Crystal & Symmetry & Method & Result \\
\hline
monoclinic Na$_{3}$LaHo$_{2}$Te$_{6}$ & C2/m, no. 12 & r²SCAN+rVV10 & EFG tensor eigenvalue V$_{zz}$ for La 1.48 ×10²¹ V/m²; η of the EFG at La 0.18; absolute value of eQV_zz/h at the lanthanum nucleus 7.39 MHz; highest La NQR frequency 1.58 MHz \\
tetragonal Y$_{2}$TiPt$_{3}$Si$_{4}$ & P$\bar{4}$m2, no. 115 & r2SCAN & EFG tensor eigenvalue V$_{zz}$ for Y 2.86 ×10²¹ V/m²; η of the EFG at Y 0.67; EFG tensor eigenvalue V$_{zz}$ for Ti -0.41 ×10²¹ V/m²; η of the EFG at Ti 0.00; absolute value of eQV_zz/h at the titanium nucleus 2.47 MHz; highest Ti NQR frequency 0.529 MHz \\
monoclinic Zr$_{2}$Ta$_{4}$Zn$_{3}$C$_{3}$ & C2/c, no. 15 & r2SCAN & EFG tensor eigenvalue V$_{zz}$ for Zr 9.50 ×10²¹ V/m²; η of the EFG at Zr 0.18; absolute value of eQV_zz/h at the zirconium nucleus 40.4 MHz; highest Zr NQR frequency 12.1 MHz \\
Ag2BO2F & Cmcm & r2SCAN & EFG tensor eigenvalue V$_{zz}$ for Ag -17.8 ×10²¹ V/m²; η of the EFG at Ag 0.04; EFG tensor eigenvalue V$_{zz}$ for B 2.28 ×10²¹ V/m²; η of the EFG at B 0.76; absolute value of eQV_zz/h at the boron nucleus 2.24 MHz; highest B NQR frequency 1.22 MHz \\
orthorhombic lead copper vanadate hydroxide (PbCuVO$_{4}$(OH)) & Pnma, no. 62 & r²SCAN+U & EFG tensor eigenvalue V$_{zz}$ for Pb 14.8 ×10²¹ V/m²; η of the EFG at Pb 0.31; EFG tensor eigenvalue V$_{zz}$ for Cu -17.4 ×10²¹ V/m²; η of the EFG at Cu 0.45; absolute value of eQV_zz/h at the copper nucleus 92.6 MHz; highest Cu NQR frequency 47.8 MHz \\
orthorhombic Sr$_{3}$Cu$_{3}$Zn & Cmcm, no. 63 & r2SCAN & EFG tensor eigenvalue V$_{zz}$ for Zn -3.84 ×10²¹ V/m²; η of the EFG at Zn 0.31; absolute value of eQV_zz/h at the zinc nucleus 11.3 MHz; highest Zn NQR frequency 3.34 MHz \\
orthorhombic BaCo(SeO$_{3}$)$_{2}$ & Pnma, no. 62 & r²SCAN+U & EFG tensor eigenvalue V$_{zz}$ for Ba 13.6 ×10²¹ V/m²; η of the EFG at Ba 0.13; absolute value of eQV_zz/h at the barium nucleus 77.5 MHz; highest Ba NQR frequency 38.8 MHz; EFG tensor eigenvalue V$_{zz}$ for Co 9.53 ×10²¹ V/m²; η of the EFG at Co 0.43 \\
monoclinic Sr$_{2}$Pd$_{6}$GeSb & C2/m, no. 12 & r2SCAN & EFG tensor eigenvalue V$_{zz}$ for Sr 1.30 ×10²¹ V/m²; η of the EFG at Sr 0.27; absolute value of eQV_zz/h at the strontium nucleus 9.57 MHz; highest Sr NQR frequency 1.59 MHz; EFG tensor eigenvalue V$_{zz}$ for Ge -12.5 ×10²¹ V/m²; η of the EFG at Ge 0.44 \\
tetragonal Fe$_{2}$NiSi & I4/mmm, no. 139 & r2SCAN & EFG tensor eigenvalue V$_{zz}$ for Si -0.82 ×10²¹ V/m²; η of the EFG at Si 0.00 \\
YCuAl & Pnma & r2SCAN & EFG tensor eigenvalue V$_{zz}$ for Y 4.92 ×10²¹ V/m²; η of the EFG at Y 0.66; EFG tensor eigenvalue V$_{zz}$ for Cu 1.76 ×10²¹ V/m²; η of the EFG at Cu 1; absolute value of eQV_zz/h at the copper nucleus 9.39 MHz; highest Cu NQR frequency 5.41 MHz \\
monoclinic CoIrSb$_{6}$ & C2/m, no. 12 & r2SCAN & EFG tensor eigenvalue V$_{zz}$ for Co -2.00 ×10²¹ V/m²; η of the EFG at Co 0.44; absolute value of eQV_zz/h at the cobalt nucleus 20.3 MHz; highest Co NQR frequency 4.26 MHz \\
Mg6CoIn2 & P-62m & r2SCAN & EFG tensor eigenvalue V$_{zz}$ for Co 5.53 ×10²¹ V/m²; η of the EFG at Co 0.09; absolute value of eQV_zz/h at the cobalt nucleus 56.2 MHz; highest Co NQR frequency 12.0 MHz; EFG tensor eigenvalue V$_{zz}$ for In 11.0 ×10²¹ V/m²; η of the EFG at In 0.02 \\
orthorhombic HfFeH$_{3}$ & Cmcm, no. 63 & r2SCAN & EFG tensor eigenvalue V$_{zz}$ for Hf -7.20 ×10²¹ V/m²; η of the EFG at Hf 0.78; absolute value of eQV_zz/h at the hafnium nucleus 586 MHz; highest Hf NQR frequency 117 MHz; EFG tensor eigenvalue V$_{zz}$ for Fe -0.85 ×10²¹ V/m²; η of the EFG at Fe 0.14 \\
MgIrAs & P-62m & r2SCAN & EFG tensor eigenvalue V$_{zz}$ for Mg 0.51 ×10²¹ V/m²; η of the EFG at Mg 0.42; absolute value of eQV_zz/h at the magnesium nucleus 2.45 MHz; highest Mg NQR frequency 0.711 MHz \\
tetragonal La$_{2}$AgZn$_{3}$Ga$_{4}$ & P$\bar{4}$m2, no. 115 & r2SCAN & EFG tensor eigenvalue V$_{zz}$ for La 5.25 ×10²¹ V/m²; η of the EFG at La 0.35; absolute value of eQV_zz/h at the lanthanum nucleus 26.1 MHz; highest La NQR frequency 5.53 MHz; EFG tensor eigenvalue V$_{zz}$ for Ag -3.81 ×10²¹ V/m²; η of the EFG at Ag 0.00 \\
rhombohedral K$_{2}$Pd$_{3}$As & R$\bar{3}$m, no. 166 & r2SCAN & EFG tensor eigenvalue V$_{zz}$ for K 1.46 ×10²¹ V/m²; η of the EFG at K 0.00; absolute value of eQV_zz/h at the potassium nucleus 2.13 MHz; highest K NQR frequency 1.07 MHz; EFG tensor eigenvalue V$_{zz}$ for As 6.07 ×10²¹ V/m²; η of the EFG at As 0.00 \\